Calculated properties

monoclinic Nb3SBr6Cl (Cm)
functional: r2SCAN+rVV10
magnetic moment: 0.0 μB/atom

cubic Ti3InH (Pm-3m)
functional: r2SCAN meta-GGA
magnetic moment: 0.0 μB/atom

orthorhombic bismuth orthovanadate (BiVO4) (Pbcn)
functional: r2SCAN+rVV10
magnetic moment: 0.0 μB/atom

cubic Ba2ZnTeO6 (Fm-3m)
functional: r2SCAN meta-GGA
magnetic moment: 0.0 μB/atom

rhombohedral PrZnPO
functional: HSE06 hybrid DFT
remark: 4f moments left out
magnetic moment: 0.0 μB/atom

La2YIr (Pnma)
functional: r2SCAN meta-GGA
magnetic moment: 0.1 μB/atom

tetragonal FeZn (P4/mmm)
functional: r2SCAN meta-GGA
magnetic moment: 1.3 μB/atom

rhombohedral LiCa3RuO6 (R-3c)
functional: r2SCAN meta-GGA
magnetic moment: 0.0 μB/atom

cubic Sc4GeTe3 (Pm-3m)
functional: r2SCAN meta-GGA
magnetic moment: 0.0 μB/atom

cubic ScPt2In (Fm-3m)
functional: r2SCAN meta-GGA
magnetic moment: 0.0 μB/atom

triclinic Cu7V6O19 (P-1)
functional: r2SCAN+U
magnetic moment: 0.0 μB/atom

orthorhombic ErFeIr (Imma)
functional: r2SCAN meta-GGA
remark: 4f moments left out
magnetic moment: 0.9 μB/atom

hexagonal tungsten silicide (P6_222)
functional: r2SCAN meta-GGA
magnetic moment: 0.0 μB/atom

As8Te3 (R-3m)
functional: r2SCAN+D4
magnetic moment: 0.0 μB/atom

orthorhombic strontium diazide (Sr(N3)2) (Fddd)
functional: r2SCANh
magnetic moment: 0.0 μB/atom

orthorhombic MgHg2O3 (Cmc2_1)
functional: r2SCAN meta-GGA
magnetic moment: 0.0 μB/atom

monoclinic BaW2O6 (C2/m)
functional: r2SCANh
magnetic moment: 0.0 μB/atom

melilite-type distrontium magnesium disilicate
functional: r2SCAN+rVV10
magnetic moment: 0.0 μB/atom

cubic Rb2KGaF6
functional: r2SCAN meta-GGA
magnetic moment: 0.0 μB/atom

orthorhombic Pd5Au (Cmmm)
functional: r2SCAN+rVV10
remark: the magnetic order is undecided
magnetic moment: 0.2 μB/atom

orthorhombic Dy2ZrS5 (Pnma)
functional: r2SCAN+rVV10
remark: 4f moments left out
magnetic moment: 0.0 μB/atom

orthorhombic CuHg2InS4 (Pmn2_1)
functional: r2SCAN meta-GGA
magnetic moment: 0.0 μB/atom

cubic Hf6In2N (Fm-3m)
functional: r2SCAN meta-GGA
magnetic moment: 0.0 μB/atom

rhombohedral Ho2Sc (R-3m)
functional: r2SCAN meta-GGA
remark: 4f moments left out
magnetic moment: 0.0 μB/atom